Formula; Symmetry; Case; Functional; Remark; top zone-centre optical mode [cm⁻¹]
Zr3NbO8; P-43m; -; r²SCAN; without LO-TO splitting; 661
MnInSn; I4mm; -; GGA-PBEsol; without LO-TO splitting; 170
ordered In0.5Al0.5Bi; No. 59; -; r²SCAN; without LO-TO splitting; 204
ordered TiTaSi0.25Ge0.75; No. 38; -; MACE-MPA-0 (machine-learned potential); without LO-TO splitting; 343
La2PtZnSi2; No. 187; -; PET-OMAD-S (machine-learned potential); without LO-TO splitting; 318
Al4NP2As; No. 160; under 6 GPa; GGA-PBEsol; without LO-TO splitting; 701
MgPb3Se3Te; No. 160; -; GGA-PBEsol; without LO-TO splitting; 282
RbTlPdF3Br; Pm; -2% biaxial strain in the (001) plane; GGA-PBEsol; without LO-TO splitting; 505
CoMn; No. 166; -; PET-OMat-S (machine-learned potential); without LO-TO splitting; 236
B2PAs; I-42d; -3% uniaxial strain along [110]; r2SCAN+D3(BJ); without LO-TO splitting; 825
WPt3; P4/mmm; -; GGA-PBEsol; without LO-TO splitting; 198
GeSb2S4; No. 166; (0001) plane strained biaxially by -3%; r2SCAN+rVV10; without LO-TO splitting; 315
SnPt3S8; No. 164; -; rVV10; without LO-TO splitting; 339
ordered Hg0.25Zn0.75Se0.5Te0.5; No. 156; +3% strain along [11-20], no Poisson relaxation; r²SCAN; without LO-TO splitting; 211
BaLa2SnO6; No. 146; +3% strain along [0001], no Poisson relaxation; r²SCAN; without LO-TO splitting; 554
NiSn; No. 63; -; SevenNet-l3i5 (machine-learned potential); without LO-TO splitting; 193